Ti6In2O (P-3m1), started as P-3m1; MACE-MPA-0 (machine-learned potential); volume 16.4 Å³ per atom
PtNi7 (P-6m2); SevenNet-0 (machine-learned potential); volume 11.5 Å³ per atom
Mo2VTe6 (C2/m); r2SCAN+rVV10; density of states within about 0.2 eV of the Fermi level 0.412 states/eV per atom; spin polarisation near the Fermi level 28.83 %; largest spin moment on one atom 1.938 μB
SrCoPdO6 (P-31c); PBEsol; energy of formation -1.16 eV per atom
Ge$_3$Si$_2$C (P3m1, #156), uniaxial [0001] strain of +3%; GFN1-xTB (tight binding); volume 20.1 Å³ per atom
ZrAu2 (Cmmm); HSE06; theoretical band gap 0.00 eV
MnRh$_2$Ga$_4$ (P4/mmm, #123); r2SCAN+SOC; density of states within about 0.4 eV of the Fermi level 0.398 states/eV per atom; largest spin moment on one atom 3.491 μB; largest orbital moment on one atom, in size 0.015 μB
LiAs$_3$O$_8$ (C2/m, #12); PBEsol; volume 12.0 Å³ per atom
RbAlI4O12 (C2); r2SCAN (remark: doubtful); hole mass (harmonic mean over directions) 2.722 m_e
Ge3SiC4 (Pm); PBEsol; volume 12.0 Å³ per atom
C$_7$H$_3$ClN$_2$O$_2$ (P$\bar{1}$, #2), under biaxial strain of +2.25% in the (001) plane; rVV10 (remark: doubtful); hole mass (harmonic mean over directions) 3.852 m_e
CO2 (Pnma); r2SCAN+D3(BJ); mean electron mass 0.75 electron masses